Simulation summary

crystal & symmetry & system & theory & remark & result \\
\hline
(11$\bar{2}$0) ordered MgS$_{0.5}$Te$_{0.5}$ surface & P3m1, no. 156 & film thickness 10.7 Å & hybrid DFT (HSE06) & - & theoretical smallest direct gap 3.256 eV \\
(100) Al$_{2}$GaP$_{3}$ surface & Imm2, no. 44 & film thickness 7.7 Å & DFT-PBEsol & - & surface energy 0.9 J/m2 \\
(10$\bar{1}$0) BaO$_{2}$Zn surface & P3$_{1}$21, no. 152 & film thickness 11.9 Å & DFT-PBEsol & - & surface energy 0.9 J/m2 \\
ordered AlSb$_{0.25}$As$_{0.5}$P$_{0.25}$ & P$\bar{4}$2m, no. 111 & - & PBEsol+D3(BJ) & doubtful: it includes the strain energy of another functional's geometry & energy of mixing from Al4Sb3P and Al4As3P in the P-43m structure 21.65 meV/atom \\
ordered Zr$_{0.5}$Ti$_{0.5}$S$_{2}$ & P$\bar{3}$m1, no. 164 & Nb substituting for Zr (Nb$_{\mathrm{Zr}}$), on 1 of 4 sublattice sites & DFT (LDA) & doubtful & net spin moment of the cell 0.000 μB; largest spin moment on one atom 0.000 μB \\
(11$\bar{2}$0) MnTe$_{2}$Zn surface & R3m, no. 160 & film thickness 6.5 Å & DFT-PBEsol & not the ground state & net magnetic moment 1.2 μB/atom \\
MoSSe & - & freestanding sheet & GLLB-SC & - & mean electron effective mass 0.47 m_e \\
(110) MgO$_{6}$V$_{2}$ surface & C2/m, no. 12 & film thickness 6.4 Å & DFT (LDA) & - & mean distance to the nearest neighbour 1.724 Å; distance between the film's outermost nuclei 5.325 Å; shortest distance between two atoms 1.625 Å \\
rutile-type O$_{2}$Ru & - & neutral H interstitial (H$_{\mathrm{i}}$), 24-site supercell, μ_O at the O-rich limit & DFT-PBEsol & - & formation energy -0.2 eV \\
AlAs$_{3}$Ga$_{2}$ & I$\bar{4}$m2, no. 119 & - & DFT-PBE & - & shear modulus (Hill average) 40.48 GPa; Young's modulus (Hill average) 100.1 GPa; elastic constant C11 124.3 GPa; elastic constant C12 21.26 GPa; elastic constant C13 44.16 GPa; elastic constant C33 100.9 GPa \\
(100) LaRhSi$_{3}$ surface & I4mm, no. 107 & film thickness 8.5 Å & DFT-PBEsol & - & surface energy 1.3 J/m2 \\
Ge$_{2}$NiPt & P2$_{1}$/m, no. 11 & - & DFT-PBEsol & - & formation energy -0.5 eV/atom \\